Computed values

diffusion Monte Carlo predicts that rock-salt CaO (Fm-3m) (on the r2SCAN structure) has a cohesive energy of 5.53 eV per atom. Measurements on it find a cohesive energy of 1062 kJ/mol, or 5.503 eV per atom (standard enthalpy of atomization).
DFT (r2SCAN) predicts that AgTaO3 (R3c) has a cohesive energy of 6.10 eV per atom.
DFT (r2SCAN) gives CeMoO4Cl (Pc) a cohesive energy of 5.92 eV per atom.
RPA gives A15 Zr3Au (Pm-3n) (geometry optimized with r2SCAN) a cohesive energy of 5.60 eV per atom.
DFT (r2SCAN) predicts that strontium chromate (P2_1/c) has a cohesive energy of 5.31 eV per atom.
r²SCAN+rVV10 gives RbPb2Br5 (I4/mcm) a cohesive energy of 3.13 eV per atom.
DFT (r2SCAN) gives Cd4P2I3 (Pbca) a cohesive energy of 2.11 eV per atom.
DFT (r2SCAN) gives Ag2PdO2 (Immm) a cohesive energy of 3.42 eV per atom.
DFT (r2SCAN) predicts that CdCl2-type nickel(II) chloride (R-3m) has a cohesive energy of 3.49 eV per atom. Experimentally, it has a cohesive energy of 3.37 eV per atom (heats of formation).
DFT (r2SCAN) predicts that cubic MnV2O4 has a cohesive energy of 5.89 eV per atom.
RPA gives rhombohedral bismuth(III) selenide (R-3m) (r2SCAN+rVV10 optimized structure) a cohesive energy of 2.84 eV per atom. When it is measured, the cohesive energy is 2.62 eV per atom (heats of formation).
RPA predicts that Na2Ti3O7 (P21/m) (on the r2SCAN structure) has a cohesive energy of 5.69 eV per atom.
DFT (r2SCAN) gives YSi2 (P6/mmm) a cohesive energy of 5.03 eV per atom.
DFT (r2SCAN) predicts that cobalt monoboride (Pnma) has a cohesive energy of 5.75 eV per atom.
DFT (r2SCAN) gives CsLu7Se11 (Cmce) a cohesive energy of 5.18 eV per atom.
RPA predicts that scheelite-type BaMoO4 (I41/a) (on the r2SCAN structure) has a cohesive energy of 5.64 eV per atom.
DFT (r2SCAN) gives CeIr2 (Fd-3m) a cohesive energy of 6.90 eV per atom.
r²SCAN+rVV10 predicts that C15 TaCo2 has a cohesive energy of 6.22 eV per atom.
RPA gives CdI2-type titanium dichloride (geometry from r2SCAN+U with rVV10 dispersion) (remark: it relaxed far from the starting structure) a cohesive energy of 3.97 eV per atom.
DFT (r2SCAN) predicts that antifluorite lithium sulfide (Fm-3m) has a cohesive energy of 3.55 eV per atom. Experiment gives it a cohesive energy of 250.8 kcal/mol, or 3.625 eV per atom (antifluorite).
DFT (r2SCAN) predicts that antifluorite magnesium plumbide has a cohesive energy of 2.24 eV per atom.
r²SCAN+rVV10 predicts that CdCl2 (R-3m) has a cohesive energy of 2.75 eV per atom. Experimentally, it has a cohesive energy of 2.53 eV per atom.
DFT (r2SCAN) gives rock-salt lead(II) sulfide a cohesive energy of 3.55 eV per atom. Experimentally, it has a cohesive energy of 135.9 kcal/mol (NaCl type).
AFQMC predicts that antifluorite rubidium sulfide (Fm-3m) (r2SCAN+rVV10 optimized structure) has a cohesive energy of 2.77 eV per atom. Measurements on it find a cohesive energy of 2.75 eV per atom (heats of formation).
DFT (r2SCAN) predicts that Hf3Si2 (P4/mbm) has a cohesive energy of 6.53 eV per atom.
DFT (r2SCAN) predicts that K2Sn2S5 (C2/c) has a cohesive energy of 3.45 eV per atom.
r²SCAN+rVV10 predicts that BeAl6O10 (P21/c) has a cohesive energy of 6.55 eV per atom.
RPA predicts that WAl4 (Cm) (on the r2SCAN structure) has a cohesive energy of 4.44 eV per atom.
DFT (r2SCAN) gives Heusler Co2MnSi a cohesive energy of 4.81 eV per atom.
DFT (r2SCAN) gives Ni2MnIn (Fm-3m) a cohesive energy of 3.93 eV per atom.
DFT (r2SCAN) predicts that β-sodium ferrite has a cohesive energy of 4.65 eV per atom.
DFT (r2SCAN) predicts that Lu5Si3 (P6_3/mcm) has a cohesive energy of 5.22 eV per atom.